According to HSEsol, RbGaF3 (space group P-1) (remark: doubtful) has an electron effective mass m* of 1.02 m_0.
At the DFT (PBEsol) level, CsAu2P (space group #63) (remark: doubtful) shows an electron effective mass m* of 0.45 m_0.
According to r2SCAN meta-GGA, GaB4As3PSb (space group P1) (remark: doubtful) has an electron effective mass m* of 0.30 m_0.
According to MS2, CaMg3Mo4O16 (space group #5) has an electron effective mass m* of 3.03 m_0.
At the TM level, a 2D slab of WMoS3Se (space group #10) (layer number N = 1) shows an electron effective mass m* of 0.43 m_0.
At the vdW-DF-cx level, Ba2AgSbO6 (space group I4/m) shows an electron effective mass m* of 2.34 m_0.
At the HSEsol level, ZrPtSe4 (space group #12) (remark: doubtful) shows an electron effective mass m* of 0.55 m_0.
At the DFT (PBEsol) level, SrAu2SiSe4 (space group #23) shows an electron effective mass m* of 0.24 m_0.
At the TASK level, zinc-blende BeSe (space group #216) shows an electron effective mass m* of 0.34 m_0.
According to DFT (PBEsol), SrCaSb2O2Se3 (space group #8) (remark: doubtful) has an electron effective mass m* of 0.34 m_0.
According to DFT (PBEsol), ZnMoN2 (space group #194) (remark: doubtful: the gap is so narrow that the bands may be inverted) has an electron effective mass m* of 0.50 m_0.
According to mTASK, LuAlH4F2 (space group I4/mmm) has an electron effective mass m* of 0.93 m_0.
At the vdW-DF2 level, BeTlCl3 (space group #12) shows an electron effective mass m* of 0.59 m_0.